First-principles data

We ran PBE0-D3(BJ) on gaseous YCp2(NiPr2) and found that its min. d(Y-C) (central atom–ligand) is 2.647 angstrom, its maximum Y-C distance between the central atom and its ligands is 2.674 angstrom, its R(Y-N), central atom-ligand is 2.183 angstrom, its intrinsic atomic orbital (IAO) charge of the central Y atom is 1.24 e and its Bader partial charge on the Y centre is 2.01 e.
When SrTiO3 (perovskite, 4 f.u.) with 1 Al-for-Ti and 1 Nb-for-Ti substitutions (lowest-energy configuration in the search, zero-stress geometry, symmetry P4/m) is calculated with HSE06 on r2SCAN+rVV10 geometries (remark: not checked against measurements), the computed band gap E_g is 2.96 eV.